Within r2SCAN meta-GGA, an O atom (bonded to 2 In and 1 Ga; 3.95 Å from the defect) at interstitial H (charge -1; as H on metal; nearest metals Ga at 1.5 Å, In at 2.0 Å, In at 2.8 Å, Ga at 3.1 Å and In at 3.5 Å) in amorphous In-Ga mixed oxide with a molar In-to-Ga ratio of 1:1 (remark: not checked against measurements; a learned potential made the glass; usually not the lowest form at this charge; without the cell's charged background, about 0.2 eV higher per unit of positive charge; with the core hole its sign may differ) is found to have an initial-state oxygen 1s core-electron binding energy minus its mean value in the film without defects of -0.40 eV and an initial-state ΔBE(O 1s) vs. the same atom without the defect of -0.28 eV.
Within r2SCAN meta-GGA, an O atom (bonded to 3 Ga and 1 Zn; 2.88 Å from the defect) at interstitial H (charge +1; as a hydroxyl; nearest metals Ga at 2.4 Å, Ga at 2.4 Å, Ga at 2.6 Å, Ga at 2.9 Å and Ga at 2.9 Å) in amorphous Ga-Zn mixed oxide with a molar Ga-to-Zn ratio of 2:1 (remark: not checked against measurements; a learned potential made the glass; includes a lasting rearrangement of the glass; without the cell's charged background, about 0.2 eV higher per unit of positive charge; with the core hole its sign may differ) is found to have an initial-state oxygen 1s core-electron binding energy minus its mean value in the film without defects of -0.08 eV and an initial-state ΔBE(O 1s) vs. the same atom without the defect of 0.01 eV.
Within r2SCAN meta-GGA, an O atom (bonded to 1 In and 3 Zn; 3.49 Å from the defect) at interstitial H (charge -1; as H on metal; nearest metals Zn at 1.6 Å, Zn at 1.7 Å, In at 3.0 Å, Zn at 3.0 Å and In at 3.1 Å) in amorphous In-Zn oxide (In:Zn = 1:3) (remark: not checked against measurements; a learned potential made the glass; the structure isn't a minimum in HSE06; usually not the lowest form at this charge; without the cell's charged background, about 0.2 eV higher per unit of positive charge; with the core hole its sign may differ) is found to have an initial-state oxygen 1s core-electron binding energy minus its mean value in the film without defects of 0.37 eV and an initial-state ΔBE(O 1s) vs. the same atom without the defect of 0.24 eV.
Within r2SCAN meta-GGA, an O atom (bonded to 1 Ga and 3 Zn; 3.23 Å from the defect) at an O vacancy (charge +2; the missing O was bonded to 1 Ga and 3 Zn; nearest metals Zn at 2.3 Å, Zn at 2.8 Å, Zn at 3.3 Å, Zn at 3.3 Å and Zn at 3.6 Å) in amorphous Ga-Zn mixed oxide with a molar Ga-to-Zn ratio of 1:2 (remark: not checked against measurements; a learned potential made the glass; includes a lasting rearrangement of the glass; without the cell's charged background, about 0.2 eV higher per unit of positive charge; with the core hole its sign may differ) is found to have an initial-state oxygen 1s core-electron binding energy minus its mean value in the film without defects of 0.04 eV and an initial-state ΔBE(O 1s) vs. the same atom without the defect of 0.14 eV.
An O atom (bonded to 2 In, 1 Ga and 1 Zn; to 3 In and 1 Ga without the defect; 2.76 Å from the defect) at an O vacancy holding one H (charge +1; as H on metal; the missing O was bonded to 2 In and 1 Ga; nearest metals Ga at 1.8 Å, In at 2.5 Å, In at 2.5 Å, Zn at 3.2 Å and In at 3.6 Å) in a-InGaZnO (In:Ga:Zn = 5:1:6) was studied in r2SCAN meta-GGA (remark: not checked against measurements; a learned potential made the glass; without the cell's charged background, about 0.2 eV higher per unit of positive charge; with the core hole its sign may differ), where its initial-state oxygen 1s core-electron binding energy minus its mean value in the film without defects equals -0.27 eV and its initial-state ΔBE(O 1s) vs. the same atom without the defect equals 0.04 eV.
An O atom (bonded to 1 In and 3 Zn; 2.61 Å from the defect) at an O vacancy holding one H (charge -1; as H on metal; the missing O was bonded to 1 In and 2 Zn; nearest metals Zn at 1.2 Å, In at 1.8 Å, Zn at 2.0 Å, Zn at 3.2 Å and Zn at 3.3 Å) in a-InGaZnO (In:Ga:Zn = 2:1:3) was studied in r2SCAN meta-GGA (remark: not checked against measurements; a learned potential made the glass; it may ionize in a larger cell; metals trap two of the electrons, and in HSE06 such forms are almost never as stable as charge +1; without the cell's charged background, about 0.2 eV higher per unit of positive charge; with the core hole its sign may differ), where its initial-state oxygen 1s core-electron binding energy minus its mean value in the film without defects equals -0.62 eV and its initial-state ΔBE(O 1s) vs. the same atom without the defect equals -0.17 eV.
Within r2SCAN meta-GGA, an O atom (bonded to 1 Ga and 3 Zn; 3.96 Å from the defect) at an O vacancy (charge +2; the missing O was bonded to 2 Ga and 1 Zn; nearest metals Ga at 1.9 Å, Zn at 2.6 Å, Ga at 2.6 Å, Ga at 3.3 Å and Zn at 3.4 Å) in amorphous In-Ga-Zn oxide (In:Ga:Zn = 1:3:2) (remark: not checked against measurements; a learned potential made the glass; without the cell's charged background, about 0.2 eV higher per unit of positive charge; with the core hole its sign may differ) is found to have an initial-state oxygen 1s core-electron binding energy minus its mean value in the film without defects of -0.45 eV and an initial-state ΔBE(O 1s) vs. the same atom without the defect of -0.09 eV.
Within r2SCAN meta-GGA, an O atom (bonded to 3 In and 1 Zn; 3.93 Å from the defect) at interstitial H (charge -1; as a hydroxyl; nearest metals Zn at 2.5 Å, In at 2.6 Å, In at 2.9 Å, In at 2.9 Å and In at 3.0 Å) in amorphous In-Zn mixed oxide with a molar In-to-Zn ratio of 5:1 (remark: not checked against measurements; a learned potential made the glass; it may ionize in a larger cell; metals trap two of the electrons, and in HSE06 such forms are almost never as stable as charge +1; without the cell's charged background, about 0.2 eV higher per unit of positive charge; with the core hole its sign may differ) is found to have an initial-state oxygen 1s core-electron binding energy minus its mean value in the film without defects of 0.62 eV and an initial-state ΔBE(O 1s) vs. the same atom without the defect of 0.03 eV.
An O atom (bonded to 3 Zn; 3.77 Å from the defect) at an O vacancy (charge 0; the missing O was bonded to 1 Ga and 3 Zn; nearest metals Ga at 1.6 Å, Zn at 1.6 Å, Zn at 2.1 Å, Zn at 2.4 Å and Ga at 3.4 Å) in amorphous In-Ga-Zn oxide (In:Ga:Zn = 1:3:6) was studied in r2SCAN meta-GGA (remark: not checked against measurements; a learned potential made the glass; with the core hole its sign may differ), where its initial-state oxygen 1s core-electron binding energy minus its mean value in the film without defects equals -0.53 eV and its initial-state ΔBE(O 1s) vs. the same atom without the defect equals 0.30 eV.
An O atom (bonded to 3 Ga; 3.00 Å from the defect) at an O vacancy holding one H (charge -1; as H on metal; the missing O was bonded to 1 In and 2 Ga; nearest metals Ga at 1.8 Å, In at 2.1 Å, Ga at 2.1 Å, Ga at 3.4 Å and Ga at 3.6 Å) in amorphous In-Ga mixed oxide with a molar In-to-Ga ratio of 1:5 was studied in r2SCAN meta-GGA (remark: not checked against measurements; a learned potential made the glass; metals trap two of the electrons, and in HSE06 such forms are almost never as stable as charge +1; without the cell's charged background, about 0.2 eV higher per unit of positive charge; with the core hole its sign may differ), where its initial-state oxygen 1s core-electron binding energy minus its mean value in the film without defects equals -0.68 eV and its initial-state ΔBE(O 1s) vs. the same atom without the defect equals -0.23 eV.
Within r2SCAN meta-GGA, an O atom (bonded to 3 Ga; to 1 In and 2 Ga without the defect; 3.00 Å from the defect) at an O vacancy (charge 0; the missing O was bonded to 3 Ga; nearest metals Ga at 1.5 Å, Ga at 1.5 Å, Ga at 2.4 Å, Ga at 3.0 Å and Ga at 3.0 Å) in amorphous In-Ga mixed oxide with a molar In-to-Ga ratio of 1:2 (remark: not checked against measurements; a learned potential made the glass; with the core hole its sign may differ) is found to have an initial-state oxygen 1s core-electron binding energy minus its mean value in the film without defects of -0.66 eV and an initial-state ΔBE(O 1s) vs. the same atom without the defect of 0.17 eV.
An O atom (bonded to 1 In, 1 Ga and 1 Zn; to 1 In, 1 Ga and 2 Zn without the defect; 3.19 Å from the defect) at an O vacancy (charge +2; the missing O was bonded to 2 In and 1 Ga; nearest metals Ga at 2.2 Å, In at 2.3 Å, In at 2.4 Å, Zn at 3.0 Å and In at 3.0 Å) in a-InGaZnO (In:Ga:Zn = 4:1:1) was studied in r2SCAN meta-GGA (remark: not checked against measurements; a learned potential made the glass; includes a lasting rearrangement of the glass; without the cell's charged background, about 0.2 eV higher per unit of positive charge; with the core hole its sign may differ), where its initial-state oxygen 1s core-electron binding energy minus its mean value in the film without defects equals 0.00 eV and its initial-state ΔBE(O 1s) vs. the same atom without the defect equals -0.69 eV.